Compound  Symmetry  System  Method  Result
AlAs3GaIn(10-10) slab  P63mc  7.1 Å thick film  HSE06@PBE  computed band gap 1.65 eV
GaInSeTe  -  sheet  DFT-PBEsol  computed band gap 0.41 eV
indium(III) nitride (InN)  F-43m  Ge replacing In (GeIn), 1 in every 16 substituted  DFT-PBE  lattice constant a 5.006 Å; mean distance from the doped site to its 4 nearest neighbours 1.931 Å; change in volume per atom -1.601 %
Hf3O8Ti  I-42m  neutral O vacancy defect (VO) (3-fold site), 24-atom cell, chemical potentials of the pure elements  MACE-MPA-0+D3(BJ) (machine-learned potential)  formation energy 5.36 eV